Computed values

formula & symmetry & theory & shear modulus G [GPa] & Young modulus [GPa] \\
\hline
AgBa2O8P2 & C2/m, no. 12 & r2SCAN & 24 & 64 \\
LuFe3CoB & P6/mmm & r2SCAN & 84 & 213 \\
Co4Ga & R-3m & r2SCAN & 85 & 221 \\
B2CTi2 & P6_3/mmc, no. 194 & r2SCAN & 233.8 & 537 \\
Mo3C2H & P6_3/mmc, no. 194 & r2SCAN & 217 & 533 \\
Ca5La3N12Ni2Ti4 & Amm2, no. 38 & r2SCAN & 39 & 105 \\
Cu7Fe10O24Tc & C2/m, no. 12 & r2SCAN & 61 & 165 \\
WFe & Cmmm & r2SCAN & 110 & 285 \\
marcasite-type FeSe2 & Pnnm & PBEsol & 103 & 249 \\
Ba2CrO6Ru & P-3m1, no. 164 & r2SCAN & 81 & 203 \\
B4H15Li3 & P1, no. 1 & r2SCAN & 7 & 18 \\
BeN2Ti4 & Cmcm, no. 63 & r2SCAN & 142 & 343 \\